Simulation summary

Compound & Space group & Case & Method & Tensile surface stress averaged over directions [N/m] \\
\hline
Sr₂Ta₂O₇ & Cmcm, no. 63 & (110) surface plane, terminated by a half layer of O over Ta, 2 O, Ta, 2 O and Sr & DFT-r2SCAN & 1.2 \\
NaHF₂ & Pnnm, no. 58 & (101) surface plane, terminated by F over NaH & DFT-r2SCAN & 0.0 \\
TlNiO3 & Pnma & (100) surface, ending in 2 O over TlO & DFT-r2SCAN & 2.0 \\
pseudobrookite Ga₂TiO₅ & - & (001) surface plane, terminated by Ga over O & DFT-r2SCAN & 0.3 \\
BeCdGe₂As₄ & I-4, no. 82 & (100) surface plane, terminated by a half layer of As over As & DFT-r2SCAN & 1.1 \\
LaPt₃Ga₄ & P4/mmm, no. 123 & (102) surface plane, terminated by Ga over PtGa & DFT-r2SCAN & 1.1 \\
Ba5Sr4 & I4/mmm & (100) surface, ending in Sr over 2 Ba and BaSr2 & DFT-r2SCAN & 0.3 \\
TiNiP & Pnma, no. 62 & (210) surface plane, terminated by P over Ti & DFT-r2SCAN & 3.0 \\
HfCuSi & Pnma, no. 62 & (210) surface plane, terminated by Si over Hf & DFT-r2SCAN & 2.3 \\
Ba₅CaTe₆ & C2/m, no. 12 & (131) surface plane, terminated by Te over Ba₅CaTe₄ & r2SCAN+rVV10 & 0.5 \\
TiBr₂ & P-3m1, no. 164 & (01-12) surface plane, terminated by Br over Ti & r2SCAN+U+rVV10 & 0.2 \\
Bi₂Ge₂O₇ & C2/m, no. 12 & (001) surface plane, terminated by a half layer of Bi over 3 O & DFT-r2SCAN & 0.3 \\
SnGeS₃ & P2₁/c, no. 14 & (010) surface plane, terminated by S over Sn & r2SCAN+rVV10 & 0.2 \\
double perovskite LiLa₂ReO₆ & - & (010) surface plane, terminated by O over O & DFT-r2SCAN & -0.5 \\
hcp Al & P63/mmc & (10-10) surface, ending in Al over Al & DFT-r2SCAN & 1.5 \\
SmAuAl & Pnma, no. 62 & (001) surface plane, terminated by Sm over Au & DFT-r2SCAN & 2.6 \\